First-principles data

* ZrAlSb2 in Amm2: r2SCAN elastic constant (C44) 35.5 GPa, elastic constant (C55) 47.8 GPa, elastic constant (C66) 82.5 GPa
* TbNi2Ge2 in I4/mmm: r2SCAN elastic constant (C11) 220 GPa, elastic constant (C12) 68.1 GPa, elastic constant (C13) 100 GPa, elastic constant (C33) 199 GPa, elastic constant (C44) 58.4 GPa, elastic constant (C66) 42.2 GPa